- LiMg3Pd8Sn4 (space group Pm-3m), (321)-oriented surface: DFT (r2SCAN) surface energy γ 1.12 J m⁻²
- Ag3Ta4O12 (space group Im-3): DFT (r2SCAN) ρ 8.73 g/cm^3, decomposition energy ΔE_d (compound minus competing phases) 24 meV/atom, atomisation energy per atom 6.24 eV per atom, total DOS at the Fermi energy 0.43 per eV per atom
- LiTa3Os4 (space group I4/mmm), (116) surface: DFT (r2SCAN) surface energy γ 3.25 J m⁻²
- N6Re3Zn (space group P63/mcm), (0001)-oriented surface: DFT (r2SCAN) electron work function 4.99 eV
- InN (space group P4/nmm): r²SCAN+rVV10 magnetic moment per atom 0.00 μB/atom
- CoRuAlSi (space group Pmmm): DFT (r2SCAN) max. atomic moment 0.81 μ_B, magnetisation μ_0M 0.00 T, magnitude of the spin polarisation P at the Fermi energy 0.00 %, energy of the lowest non-ferromagnetic order relative to the ferromagnetic state -20 meV per magnetic atom
- Ge3MgO9Th (space group R-3): DFT (r2SCAN) average volume per atom 11.2 Å^3/atom
- Ca7Mg2Se5Te4 (space group P-3m1): DFT (r2SCAN) heat of formation -1.93 eV per atom
- Mg8O32S7Te (space group Cm): r²SCAN0 magnetic moment per atom 0.00 μB/atom
- Cu3O4Ti (space group C2/m): hybrid DFT (HSE06) calculated min. direct gap 2.33 eV
- Ba3AlO3NHF (space group P212121): r²SCAN+rVV10 heat of formation -2.69 eV per atom
- Pt2Ta (space group Immm), (001)-oriented surface: DFT (r2SCAN) surface energy γ 2.44 J m⁻²
- O5TeZr (space group C2/c): DFT (r2SCAN) magnetic moment per atom 0.00 μB/atom
- CuTaTe4Tl2 (space group C2/c), (001)-oriented surface: r²SCAN+rVV10 surface energy γ 0.20 J m⁻²
- NaPd4 (space group I4/m), (312)-oriented surface: DFT (r2SCAN) surface energy γ 0.99 J m⁻²
- Sc2GeS (space group P4/nmm): DFT (r2SCAN) magnetic moment per atom 0.00 μB/atom
- Li5Ta6Se12 (space group P31m): DFT (r2SCAN) ρ 7.94 g/cm^3, decomposition energy ΔE_d (compound minus competing phases) 15 meV/atom, atomisation energy per atom 4.86 eV per atom, total DOS at the Fermi energy 0.20 per eV per atom
- Al2LiSbTe2 (space group Cmc21): r²SCAN+rVV10 heat of formation -0.62 eV per atom
- Ga3Mn (space group P42/mnm): DFT (r2SCAN) bulk elastic modulus 81 GPa
- Mg3Si4O10F2 (space group Cc), (001) surface: r²SCAN+rVV10 surface energy γ 0.12 J m⁻²
- ZrRu3C (space group Pm-3m): hybrid DFT (HSE06) calculated bandgap energy 0.00 eV
- AsCo3Mn2 (space group P-3m1): DFT (r2SCAN) bulk elastic modulus 203 GPa
- AlF2 (space group Imma): DFT (r2SCAN) heat of formation -3.25 eV per atom
- K8S7W3 (space group R-3): DFT (r2SCAN) average volume per atom 25.3 Å^3/atom
- Ca4N4Re (space group P-1): DFT (r2SCAN) bulk elastic modulus 93 GPa
- PbPt3Sn5 (space group P4/nmm), H interstitial: DFT (r2SCAN) relaxation volume of one H interstitial 15.3 Å^3, Δμ_tot of the cell upon incorporation of a single H atom 0.00 μ_B
- As20CaMg9Si10 (space group P21): DFT (r2SCAN) ρ 3.56 g/cm^3, decomposition energy ΔE_d (compound minus competing phases) 26 meV/atom, atomisation energy per atom 3.47 eV per atom
- CdMg2Te3 (space group Cmc21), (010)-oriented surface: HSE06, as a correction to r²SCAN+rVV10 ionization energy of the lowest-energy surface (HSE06) 6.19 eV, HSE06 electron affinity 3.55 eV
- K2PtAg3 (space group P63/mmc): r²SCAN+rVV10 bulk elastic modulus 56 GPa
- BPd6 (space group C2/c): r²SCAN+rVV10 magnetic moment per atom 0.00 μB/atom
- SSc7Si6 (space group Pmmn): DFT (r2SCAN) shear modulus of elasticity 73 GPa, elastic modulus 178 GPa
- Mo8N18Ta3 (space group Amm2), (001)-oriented surface: DFT (r2SCAN) surface energy γ 2.38 J m⁻²